Simulation summary

lithium cerium zirconium nitride LiCeZr2N4 [Cmcm, #63] by DFT (r2SCAN) -> calculated band gap 0.00 eV
barium yttrium nickel phosphide BaYNi2P2 [P-3m1, #164] by DFT (r2SCAN) -> calculated band gap 0.00 eV
radium chromium protactinium oxide Ra2CrPaO6 [Fm-3m, #225] by hybrid DFT (HSE06) -> calculated band gap 4.57 eV
Na3Cd2IrO6 [C2/m] by hybrid DFT (HSE06) -> calculated band gap 1.25 eV
MnLi4GeO6 [C2, #5] by hybrid DFT (HSE06) -> calculated band gap 4.33 eV
MgTeF6 [R-3, #148] by hybrid DFT (HSE06) -> calculated band gap 5.72 eV
NbWSe4 [P-6m2] by hybrid DFT (HSE06) -> calculated band gap 0.00 eV
AgAuIn2O4 [P-6m2] by GW (G0W0 from HSE06) -> calculated band gap 1.55 eV
MnNaGeF5 [C2/c, #15] by r2SCAN+U -> calculated band gap 3.91 eV
MnO5S [C2/c, #15] by hybrid DFT (HSE06) -> calculated band gap 2.16 eV
lead manganese chromium oxide Pb2Mn2CrO9 [P-1, #2] by hybrid DFT (HSE06) -> calculated band gap 2.68 eV
copper cobalt palladium sulfide CuCoPdS4 [Imma, #74] by hybrid DFT (HSE06) -> calculated band gap 0.39 eV
In2MnGeO6 [R3, #146] by hybrid DFT (HSE06) -> calculated band gap 2.03 eV
Zr2Se2S [Immm, #71] by hybrid DFT (HSE06) -> calculated band gap 0.00 eV
nickel platinum telluride Ni2PtTe6 [C2/m, #12] by hybrid DFT (HSE06) -> calculated band gap 0.00 eV
potassium praseodymium yttrium sulfide K3Pr2YS6 [C2/m, #12] by r2SCAN+rVV10 (remark: 4f levels left out) -> calculated band gap 2.57 eV
Cs3Th2PuSe6 [C2/m] by r2SCAN+rVV10 -> calculated band gap 0.00 eV
Ba2(C3O3N3)(OCN) [P-1] by hybrid DFT (HSE06) -> calculated band gap 5.74 eV
Sr8As3PBr4 [R-3m, #166] by hybrid DFT (HSE06) -> calculated band gap 2.08 eV
Sr3InGaSi2 [Imm2] by hybrid DFT (HSE06) -> calculated band gap 0.00 eV
TiCu2Zn3 [P63/mmc] by DFT (r2SCAN) -> calculated band gap 0.00 eV
Pu2Cl5 [C2/c] by r2SCAN+U -> calculated band gap 0.14 eV
ZrTe5 [Cm] by hybrid DFT (HSE06) -> calculated band gap 0.59 eV [expt.: ZrTe5 (phase not stated): band gap 0.01 eV (single crystal, 3e+16 carriers per cm³, approximate, self-flux grown, resistivity peak at 80 K, magneto-optical transmission)]
indium gallium hafnium chloride InGaHfCl6 [P312, #149] by hybrid DFT (HSE06) -> calculated band gap 3.59 eV